Simulation summary

r²SCAN gives CrZrSe₃ (R3̄) a principal EFG component V_zz at the Cr site of -0.02 ×10²¹ V/m², a principal EFG component V_zz at the Zr site of -1.00 ×10²¹ V/m², a zirconium electric field gradient (EFG) asymmetry parameter of 0.00, a Zr NQCC (absolute value) of 4.27 MHz, a highest NQR transition frequency for Zr of 1.28 MHz and a principal EFG component V_zz at the Se site of -10.2 ×10²¹ V/m².

r²SCAN gives filled skutterudite PrFe₄Sb₁₂ a principal EFG component V_zz at the Pr site of 0.00 ×10²¹ V/m², a principal EFG component V_zz at the Fe site of 4.65 ×10²¹ V/m², an iron electric field gradient (EFG) asymmetry parameter of 0.00, a principal EFG component V_zz at the Sb site of -17.6 ×10²¹ V/m², an antimony electric field gradient (EFG) asymmetry parameter of 0.45 and a Sb NQCC (absolute value) of 230 MHz.

r²SCAN gives ScZrF6 (Fm-3m) a principal EFG component V_zz at the Sc site of 0.00 ×10²¹ V/m², a principal EFG component V_zz at the Zr site of 0.00 ×10²¹ V/m², a principal EFG component V_zz at the F site of 5.39 ×10²¹ V/m² and a fluorine electric field gradient (EFG) asymmetry parameter of 0.00.

r²SCAN gives CuInHfSeS₂ (Cmcm) a principal EFG component V_zz at the Se site of 4.80 ×10²¹ V/m², a selenium electric field gradient (EFG) asymmetry parameter of 0.35, a principal EFG component V_zz at the S site of 2.82 ×10²¹ V/m², a sulfur electric field gradient (EFG) asymmetry parameter of 0.09, a S NQCC (absolute value) of 4.74 MHz and a highest NQR transition frequency for S of 2.37 MHz.

r²SCAN gives ZrTiNb3 (Cmcm) a principal EFG component V_zz at the Zr site of 1.79 ×10²¹ V/m², a zirconium electric field gradient (EFG) asymmetry parameter of 0.21, a Zr NQCC (absolute value) of 7.63 MHz, a highest NQR transition frequency for Zr of 2.27 MHz, a principal EFG component V_zz at the Ti site of -0.20 ×10²¹ V/m² and a titanium electric field gradient (EFG) asymmetry parameter of 0.55.

r²SCAN predicts that Fe2Co2Ni5 (C2/m) has a principal EFG component V_zz at the Fe site of -1.03 ×10²¹ V/m², an iron electric field gradient (EFG) asymmetry parameter of 0.74, a principal EFG component V_zz at the Co site of -3.09 ×10²¹ V/m², a cobalt electric field gradient (EFG) asymmetry parameter of 0.41, a Co NQCC (absolute value) of 31.4 MHz and a highest NQR transition frequency for Co of 6.61 MHz.

r²SCAN gives SrIn(PO₄)₂ (C2/m) a principal EFG component V_zz at the Sr site of -8.94 ×10²¹ V/m², a strontium electric field gradient (EFG) asymmetry parameter of 0.45, a Sr NQCC (absolute value) of 65.9 MHz, a highest NQR transition frequency for Sr of 10.8 MHz, a principal EFG component V_zz at the In site of -4.13 ×10²¹ V/m² and an indium electric field gradient (EFG) asymmetry parameter of 0.98.

r²SCAN gives Co₂MnSe₄ (Fd3̄m) a principal EFG component V_zz at the Co site of -1.71 ×10²¹ V/m², a cobalt electric field gradient (EFG) asymmetry parameter of 0.00, a Co NQCC (absolute value) of 17.4 MHz, a highest NQR transition frequency for Co of 3.72 MHz, a principal EFG component V_zz at the Mn site of 0.00 ×10²¹ V/m² and a principal EFG component V_zz at the Se site of -1.23 ×10²¹ V/m².

r²SCAN gives Y₂Ni₁₅Ru₂ (R3̄m) a principal EFG component V_zz at the Y site of 1.62 ×10²¹ V/m², an yttrium electric field gradient (EFG) asymmetry parameter of 0.00, a principal EFG component V_zz at the Ru site of 7.15 ×10²¹ V/m², a ruthenium electric field gradient (EFG) asymmetry parameter of 0.00, a Ru NQCC (absolute value) of 79.6 MHz and a highest NQR transition frequency for Ru of 23.9 MHz.

r²SCAN+rVV10 gives CsKSiSe₂S (C2/m) a principal EFG component V_zz at the Cs site of 4.58 ×10²¹ V/m², a cesium electric field gradient (EFG) asymmetry parameter of 0.94, a Cs NQCC (absolute value) of 0.380 MHz, a highest NQR transition frequency for Cs of 0.074 MHz, a principal EFG component V_zz at the K site of 0.82 ×10²¹ V/m² and a potassium electric field gradient (EFG) asymmetry parameter of 0.43.

r²SCAN gives Mg₃Pd₂Ga (P4/mmm) a principal EFG component V_zz at the Pd site of 0.94 ×10²¹ V/m², a palladium electric field gradient (EFG) asymmetry parameter of 0.00, a Pd NQCC (absolute value) of 15.1 MHz, a highest NQR transition frequency for Pd of 4.52 MHz, a principal EFG component V_zz at the Ga site of -0.75 ×10²¹ V/m² and a gallium electric field gradient (EFG) asymmetry parameter of 0.00.

r²SCAN predicts that YIr2Ga3 (Cmcm) has a principal EFG component V_zz at the Y site of -7.29 ×10²¹ V/m² and an yttrium electric field gradient (EFG) asymmetry parameter of 0.62.

r²SCAN predicts that Hf₄FeGa₃ (Pmm2) has a principal EFG component V_zz at the Fe site of 2.77 ×10²¹ V/m² and an iron electric field gradient (EFG) asymmetry parameter of 0.66.

r²SCAN predicts that CaNb₃S₆ (P6₃22) has a principal EFG component V_zz at the Ca site of -2.76 ×10²¹ V/m², a calcium electric field gradient (EFG) asymmetry parameter of 0.00, a Ca NQCC (absolute value) of 2.73 MHz, a highest NQR transition frequency for Ca of 0.584 MHz, a principal EFG component V_zz at the S site of -2.47 ×10²¹ V/m² and a sulfur electric field gradient (EFG) asymmetry parameter of 0.43.

r²SCAN+U gives Ag₂NpO₄ (C2/m) a principal EFG component V_zz at the Ag site of -11.9 ×10²¹ V/m² and a silver electric field gradient (EFG) asymmetry parameter of 0.29.

r²SCAN+rVV10 gives C₂H₈Br₂CdN₄S₂ (Pnma) a principal EFG component V_zz at the Cd site of -12.2 ×10²¹ V/m², a cadmium electric field gradient (EFG) asymmetry parameter of 0.17, a principal EFG component V_zz at the C site of 2.96 ×10²¹ V/m², a carbon electric field gradient (EFG) asymmetry parameter of 0.21, a principal EFG component V_zz at the S site of 20.7 ×10²¹ V/m² and a sulfur electric field gradient (EFG) asymmetry parameter of 0.28.

r²SCAN+U gives Mg₆CoVO₈ (P4/mmm) a principal EFG component V_zz at the Co site of 10.3 ×10²¹ V/m², a cobalt electric field gradient (EFG) asymmetry parameter of 0.42, a Co NQCC (absolute value) of 105 MHz, a highest NQR transition frequency for Co of 22.1 MHz, a principal EFG component V_zz at the V site of 0.68 ×10²¹ V/m² and a vanadium electric field gradient (EFG) asymmetry parameter of 0.51.

r²SCAN+rVV10 predicts that Al(NH₃)₂F₃ (C2/m) has a principal EFG component V_zz at the Al site of 3.02 ×10²¹ V/m², an aluminum electric field gradient (EFG) asymmetry parameter of 0.11, an Al NQCC (absolute value) of 10.7 MHz, a highest NQR transition frequency for Al of 3.20 MHz, a principal EFG component V_zz at the N site of -5.27 ×10²¹ V/m² and a nitrogen electric field gradient (EFG) asymmetry parameter of 0.14.

r²SCAN predicts that Fe₆ZnGe (P6̄m2) has a principal EFG component V_zz at the Zn site of 0.60 ×10²¹ V/m², a zinc electric field gradient (EFG) asymmetry parameter of 0.00, a Zn NQCC (absolute value) of 1.76 MHz and a highest NQR transition frequency for Zn of 0.529 MHz.

r²SCAN+rVV10 gives Ba₃MnUS₆ (R3̄c) a principal EFG component V_zz at the Ba site of 5.11 ×10²¹ V/m², a barium electric field gradient (EFG) asymmetry parameter of 0.17, a Ba NQCC (absolute value) of 29.1 MHz, a highest NQR transition frequency for Ba of 14.6 MHz, a principal EFG component V_zz at the Mn site of -1.25 ×10²¹ V/m² and a manganese electric field gradient (EFG) asymmetry parameter of 0.00.

r²SCAN predicts that LaRh₂SnP (P4/nmm) has a principal EFG component V_zz at the La site of 6.63 ×10²¹ V/m², a lanthanum electric field gradient (EFG) asymmetry parameter of 0.00, a La NQCC (absolute value) of 33.0 MHz, a highest NQR transition frequency for La of 7.07 MHz, a principal EFG component V_zz at the Sn site of -12.4 ×10²¹ V/m² and a tin electric field gradient (EFG) asymmetry parameter of 0.00.

r²SCAN+rVV10 predicts that AgCuSbTe₃ (P2₁/m) has a principal EFG component V_zz at the Ag site of -4.41 ×10²¹ V/m², a silver electric field gradient (EFG) asymmetry parameter of 0.13, a principal EFG component V_zz at the Cu site of 4.59 ×10²¹ V/m², a copper electric field gradient (EFG) asymmetry parameter of 0.35, a Cu NQCC (absolute value) of 24.4 MHz and a highest NQR transition frequency for Cu of 12.5 MHz.

r²SCAN predicts that Y₃ZrPt₁₂ (P4/mmm) has a principal EFG component V_zz at the Zr site of -1.10 ×10²¹ V/m², a zirconium electric field gradient (EFG) asymmetry parameter of 0.00, a Zr NQCC (absolute value) of 4.70 MHz and a highest NQR transition frequency for Zr of 1.41 MHz.

r²SCAN+rVV10 predicts that Cs₂Np₂PuTe₆ (C2/m) has a principal EFG component V_zz at the Cs site of -8.12 ×10²¹ V/m², a cesium electric field gradient (EFG) asymmetry parameter of 0.05, a Cs NQCC (absolute value) of 0.673 MHz and a highest NQR transition frequency for Cs of 0.144 MHz.